First-principles data

Crystal  Case  Functional  Remark  Result
TiN(100) (clean surface)  reaction MoF6 → MoF6* (between the inhibitors) at a full inhibitor layer of aniline (bound by aniline → C6H6N* + ½ H2; 4.5 per nm²), 1.78 nm² periodic slab model  r2SCAN+rVV10  not checked against measurements; the top may be a constrained point on the way into the layer  transition-state energy relative to the separated reactants 0.30 eV
amorphous Si3N4 with 4.3 NH2 and 4.3 NH per nm²  reaction N-H* + MoO2Cl2 → N-MoO2Cl* + HCl at a full inhibitor layer of 1,2-ethanedithiol (bound by ethanedithiol + NH2* → C2H5S2* + NH3; 3.4 per nm²), 1.16 nm² cell  ωB97M-V//r2SCAN+rVV10  not checked against measurements; its edge-sharing tetrahedra may be unusually reactive; one patch of a glass that a learned potential made; the reference layer relaxed to a lower form; the slab has a lower form  transition-state energy relative to the separated reactants 0.80 eV; activation energy from the adsorbed state 1.56 eV; reaction energy from the separated reactants to the adsorbed products 0.45 eV; overall reaction energy, separated reactants to separated products 0.42 eV